Computed values

GGA-PBEsol predicts that the hcp Ru(0001) / 7.2 O atoms per nm² / CsCl-type RuAl(110) junction (stacking listed from the bottom, 15:8 coincidence supercell, up to 2% strain, close-packed rows aligned) (remark: the same calculation in r2SCAN missed its lab check; an idealized interface; the parted faces rebuild; a lower structure may exist) has a W$_{sep}$,min of 2.67 J/m².